Computed values

[DFT-PBEsol] trigonal GeSn2 (space group P3m1), +1.5% uniaxial strain parallel to [0001]: calculated band gap E_g = 0.0 eV
[WC] cubic Li2O (space group Fm-3m), -1% uniaxial strain parallel to [001]: calculated direct band gap = 5.035 eV
[DFT-PBEsol] tetragonal As2In4PSb (space group I-4), biaxially strained by +2% in the (001) plane: strain energy = 4.811 meV atom⁻¹, direction-averaged in-plane stress σ_ip (positive for tension) = 1.326 GPa
[SevenNet-0 (machine-learned potential)] Ag2Ga2SeSTe2 (space group P1) (remark: without LO-TO splitting): highest Γ-point phonon frequency = 277 1/cm
[DFT-HSE06] hexagonal AlHfTi6 (space group P-6m2), biaxially strained by +0.5% in the (0001) plane: average volume per atom = 18 Å3/atom
[DFT-HSE06] monoclinic Se6Sn2Ti (space group C2/m), biaxially strained by -3% in the (001) plane (remark: doubtful): calculated direct band gap = 0.900 eV
[DFT-r2SCAN] rhombohedral Na2O6SeSi (space group R3), biaxially strained by +1.5% in the (11-20) plane (remark: without LO-TO splitting): highest Γ-point phonon frequency = 773 1/cm
[DD-r2SCANH] MgHf2O5 (space group Cmcm): calculated band gap E_g = 7.8 eV